{"formula": "In3Ga2AlSb6", "sg": "#25", "xc": "DFT-r2SCAN", "harmonic mean of the directional hole effective masses [m₀]": 0.062}
{"formula": "Ag2H6P2IBr", "sg": "#6", "xc": "DFT-PBEsol", "harmonic mean of the directional hole effective masses [m₀]": 1.284, "Voigt–Reuss–Hill shear modulus [GPa]": 4.26, "modulus of elasticity (Hill average) [GPa]": 11.22, "νH": 0.318, "polycrystalline longitudinal sound velocity [km s⁻¹]": 2.018}
{"formula": "ordered AlP0.2As0.8", "sg": "#82", "xc": "DFT-PBEsol", "harmonic mean of the directional hole effective masses [m₀]": 0.258, "Voigt–Reuss–Hill shear modulus [GPa]": 40.71, "modulus of elasticity (Hill average) [GPa]": 103.4, "single-crystal elastic constant C11 [GPa]": 120.9, "single-crystal elastic constant C12 [GPa]": 47.53}
{"formula": "Ba2Sc2Ag2S4TeSe", "sg": "#38", "xc": "rMS-RPBEl", "harmonic mean of the directional hole effective masses [m₀]": 0.568}
{"formula": "Sr3GeO", "sg": "Imma", "xc": "r2SCAN+D3(BJ)", "harmonic mean of the directional hole effective masses [m₀]": 0.126}
{"formula": "BaSr3O3", "sg": "R3m", "xc": "TM", "harmonic mean of the directional hole effective masses [m₀]": 1.247}
{"formula": "RbCrTeS", "sg": "#8", "xc": "WC", "remark": "doubtful", "harmonic mean of the directional hole effective masses [m₀]": 5.601}
{"formula": "BeAg2GeO4", "sg": "#82", "xc": "HISS+SOC", "remark": "doubtful", "harmonic mean of the directional hole effective masses [m₀]": 2.724}